Simulation summary

Formula, Symmetry, Case, Theory, Remark, Result
CoCr2Se4 (110) surface, C2/m, film 10.2 angstroms in thickness, r2SCAN+rVV10, -, density of states within about 0.2 eV of the Fermi level 0.366 states/eV per atom; spin polarisation near the Fermi level 66.19 %; largest spin moment on one atom 3.120 μB
LaY5Al4 (110) surface, P4/mmm, film 5.0 angstroms in thickness, PBEsol, doubtful, density of states within about 0.2 eV of the Fermi level 1.015 states/eV per atom
CoAuSn4 (101) surface, P4/mmm, film 7.4 angstroms in thickness, PBEsol, -, density of states within about 0.2 eV of the Fermi level 0.538 states/eV per atom
TiNi4 (110) surface, I4/m, film 7.9 angstroms in thickness, MS1, -, density of states within about 0.2 eV of the Fermi level 0.970 states/eV per atom
Ni4Cu5, I4/mmm, "(110) surface, 10.5 Å film", r2SCAN+rVV10, -, density of states within about 0.2 eV of the Fermi level 0.779 states/eV per atom; spin polarisation near the Fermi level -60.91 %; largest spin moment on one atom 0.835 μB
NbRuRhAl, P4mm, -, r2SCAN+SOC, -, density of states within about 0.2 eV of the Fermi level 0.597 states/eV per atom; mean Fermi velocity 4.275 10⁵ m/s
Hf3Al2, P42/mnm, "(100) surface, 15.0 Å film", LDA, -, density of states within about 0.2 eV of the Fermi level 1.110 states/eV per atom
Fe5Co4 (110) surface, I4/mmm, film 11.9 angstroms in thickness, PBEsol, -, density of states within about 0.2 eV of the Fermi level 0.824 states/eV per atom; spin polarisation near the Fermi level -56.70 %; largest spin moment on one atom 2.772 μB
Pd3CuZn, Cmcm, -, WC, doubtful, density of states within about 0.2 eV of the Fermi level 0.456 states/eV per atom
Co2Al3 (10-11) surface, R-3m, film 7.1 angstroms in thickness, r²SCAN, -, density of states within about 0.2 eV of the Fermi level 0.408 states/eV per atom; spin polarisation near the Fermi level -0.86 %; largest spin moment on one atom 1.805 μB
CuSn2 (001) surface, Pnma, film 11.7 angstroms in thickness, r²SCAN, doubtful, density of states within about 0.2 eV of the Fermi level 0.493 states/eV per atom
ZrCoGe, Pnma, "(001) surface, 10.7 Å film", r2SCAN+rVV10, -, density of states within about 0.2 eV of the Fermi level 0.844 states/eV per atom
MgScPd4Sn2 (11-20) surface, R-3m, film 9.1 angstroms in thickness, PBEsol, -, density of states within about 0.2 eV of the Fermi level 0.529 states/eV per atom
V5Au, Cmmm, "(100) surface, 8.7 Å film", HISS, -, density of states within about 0.2 eV of the Fermi level 0.643 states/eV per atom
Zr4NiCu (101) surface, P4/mcc, film 8.0 angstroms in thickness, PBEsol, -, density of states within about 0.2 eV of the Fermi level 1.235 states/eV per atom
VNi2Ga, P4/mmm, "(110) surface, 3.7 Å film", PBEsol, -, density of states within about 0.2 eV of the Fermi level 1.172 states/eV per atom
AgCu3 (110) surface, P4/mmm, film 7.6 angstroms in thickness, r²SCAN, doubtful, density of states within about 0.2 eV of the Fermi level 0.347 states/eV per atom
YGa3Al2, P-3m1, -, v2-sregTM, -, density of states within about 0.2 eV of the Fermi level 0.211 states/eV per atom
CaCu9Cd2, P4/mbm, "(100) surface, 4.1 Å film", HISS, -, density of states within about 0.2 eV of the Fermi level 0.365 states/eV per atom
iron (10-10) surface, P6/mmm, film 7.8 angstroms in thickness, SCAN+rVV10, -, density of states within about 0.2 eV of the Fermi level 0.876 states/eV per atom; largest spin moment on one atom 2.982 μB
BaCu2Al (11-20) surface, R-3m, film 12.8 angstroms in thickness, BEEF-vdW, doubtful, density of states within about 0.2 eV of the Fermi level 0.786 states/eV per atom
BaRuIrAs2, I-4m2, "(100) surface, 4.1 Å film", r2SCAN+SOC, -, density of states within about 0.2 eV of the Fermi level 0.484 states/eV per atom
YbAuSb, P63mc, -, HSE06, -, density of states within about 0.2 eV of the Fermi level 0.053 states/eV per atom
Pt5Ni7 (001) surface, C2/m, film 11.0 angstroms in thickness, HSE06, "doubtful: the cells may be in different spin or electronic states, so their differences needn't come from the stated change", density of states within about 0.2 eV of the Fermi level 0.303 states/eV per atom; spin polarisation near the Fermi level -22.17 %; largest spin moment on one atom 1.222 μB
Pd2Te3 (11-20) surface, R-3m, film 6.0 angstroms in thickness, optB88-vdW, -, density of states within about 0.2 eV of the Fermi level 0.605 states/eV per atom
Ru2CoAl2 (001) surface, I4/mmm, film 21.1 angstroms in thickness, HSE06, -, density of states within about 0.2 eV of the Fermi level 0.130 states/eV per atom; spin polarisation near the Fermi level 85.84 %; largest spin moment on one atom 2.454 μB
HfCo6Ga5 (010) surface, Cmmm, film 6.1 angstroms in thickness, PBEsol, -, density of states within about 0.2 eV of the Fermi level 0.908 states/eV per atom; spin polarisation near the Fermi level -11.10 %; largest spin moment on one atom 0.255 μB
Ca2Mg3Y, P4/mmm, -, HISS, -, density of states within about 0.2 eV of the Fermi level 0.731 states/eV per atom
ZrRhCuSi2, I-4m2, -, r²SCAN, -, density of states within about 0.2 eV of the Fermi level 0.468 states/eV per atom
Pb8Te, I4/mmm, -, r2SCAN+SOC, -, density of states within about 0.2 eV of the Fermi level 0.563 states/eV per atom
In4GaTe3Se2, R-3m, -, HSE06, doubtful, density of states within about 0.2 eV of the Fermi level 0.404 states/eV per atom
BaSrRhGe (11-20) surface, R3m, film 8.6 angstroms in thickness, PBEsol, -, density of states within about 0.2 eV of the Fermi level 0.729 states/eV per atom